## ZnSiBi2 (I-42d, No. 122)
hybrid DFT (HSE06) results
lowest optical phonon at the zone centre (negative if imaginary): 35.47 cm⁻¹

## InGa3SbAs3 (Pm, No. 6)
TASK results
hole mass (harmonic mean over directions): 0.107 m_e

## PbSiGe6 (I-4, No. 82)
DFT (LDA) results
transverse speed of sound in a polycrystal: 2.825 km/s
elastic Debye temperature: 326.3 K

## NbAu3 (P4/mmm)
PET-OMat-S (machine-learned potential) results
formation energy: -0.12 eV per atom

## Cd4HgSe2Te3 (Imm2)
DFT-PBEsol results
volume: 31.7 Å³ per atom

## Ba2LaTaO6 (C2/m, No. 12)
DFT (r2SCAN) results
lowest optical phonon at the zone centre (negative if imaginary): 62.46 cm⁻¹

## Sc2InN3 (Cmcm)
DFT (r2SCAN) results
volume: 11.8 Å³ per atom

## Cd3HgS2Se2 (P3m1, No. 156)
DFT-PBEsol results
volume: 26.6 Å³ per atom

## NbCr2Si (Ama2, No. 40), at the lattice parameters of Ta2NbSi
MS-PBEl results
remark: doubtful
density of states within about 0.2 eV of the Fermi level: 0.767 states/eV per atom
spin polarisation near the Fermi level: -2.98 %
largest spin moment on one atom: 3.265 μB

## NaTl2AlF6 (Fm-3m, No. 225)
DFT-PBEsol results
bulk modulus: 52 GPa

## Rb4ZnAs2 (R-3m)
DFT-PBEsol results
elastic constant C13: 6.66 GPa
elastic constant C33: 35.79 GPa
elastic constant C44: 4.01 GPa
Poisson's ratio (Hill average): 0.298
longitudinal speed of sound in a polycrystal: 2.677 km/s
transverse speed of sound in a polycrystal: 1.435 km/s

## ScIn3Te6 (R3, No. 146)
DFT (r2SCAN) results
remark: doubtful: the gap is so narrow that the bands may be inverted
mean electron effective mass: 0.22 electron masses

## Hf4Cr (I4/m, No. 87), at 6 GPa
DFT (r2SCAN) results
remark: without LO-TO splitting
highest zone-center phonon frequency: 239 cm⁻¹

## In2AlP2Bi (P-3m1, No. 164)
r2SCAN+rVV10 results
density of states within about 0.2 eV of the Fermi level: 0.332 states/eV per atom

## K2AcSbS4 (P2/m, No. 10)
DFT-PBEsol results
remark: doubtful
hole mass (harmonic mean over directions): 1.044 m_e

## hexagonal GaP, +1.5% biaxial strain parallel to (11-20)
r2SCAN+D3(BJ)-ATM results
mean electronic relative permittivity: 9.328
long-wavelength refractive index (mean over directions): 3.054
expt.: unstrained GaP (F-43m): electronic permittivity 9.11 (300 K); unstrained GaP (sphalerite, F-43m): refractive index 3.37